Calculated properties

monoclinic C8H4Cl2N2 in C2/c, monoclinic (at 2 GPa) was studied in r2SCAN+D3(BJ)-ATM, where its direction-averaged hole mass mh (harmonic mean) equals 1.511 mₑ.